Simulation summary

r2SCAN+rVV10 run on one H2 molecule on free-standing graphene with a divacancy, dissociated and chemisorbed (remark: bonds of the sheet break open; one such state, which may not be the lowest) finished: centre-of-mass height above the mid-plane of the sheet = 0.00 Å, lateral dist. from CoM to defect center = 0.98 Å, Bader charge of the molecule's atoms together = 0.16 e, shortest H(molecule)–C(sheet) distance = 1.08 Å, H-H distance between the molecule's formerly bonded atoms = 1.867 Å, max. atomic displacement (sheet) = 0.60 Å